DFT results

ωB97X-D3(BJ) predicts that the gas-phase protolysis Sb(N(CH3)2)3 + HCl → Sb(N(CH3)2)2Cl + HN(CH3)2 has a d(Sb–Cl) of the new bond in the first product of 2.39 Å, a Mayer bond order (MBO) of the newly formed Sb–Cl bond in the first product of 0.91, a Sb Hirshfeld charge (first product) of 0.47 e, a d(H–N) of the new bond in the second product of 1.01 Å and a second-product Mayer bond order for the newly created H–N bond of 0.98.